DFT results

Compound & System & Theory & Remark & Cant angle of the chains from the surface normal [degrees] \\
\hline
unmodified HfO$_2$(001) in the monoclinic phase & ordered monolayer of the phosphonic acid C4H11O3P (R-PO(OH)2 → RPO3H* + H*, R = butyl, H* on a surface anion), 3.79 molecules/nm², 1 per cell & rev-vdW-DF2 & this kind of calculation missed its lab check; such tilts were far too large; includes a rearrangement of the surface & 47 \\
bare Cu(111) & ordered monolayer of the phosphonic acid C11H25O3P (R-PO(OH)2 → RPO3H* + ½ H2, R = undecyl), 4.55 molecules per nm², 1 per cell & rev-vdW-DF2 & this kind of calculation missed its lab check; such tilts were far too large & 39 \\
bare W(110) & ordered monolayer of the thiol C4H10S (R-SH → RS* + ½ H2, R = butyl), 4.72 molecules per nm², 1 per cell & rev-vdW-DF2 & this kind of calculation missed its lab check; such tilts were far too large & 40 \\
α-Al$_2$O$_3$ (surface orientation (0001), no adsorbates) & ordered monolayer of the carboxylic acid C13H26O2 (R-COOH → RCOO* + H*, R = dodecyl, H* on a surface anion), 5.11 molecules/nm², 1 per cell & rev-vdW-DF2 & this kind of calculation missed its lab check; such tilts were far too large & 31 \\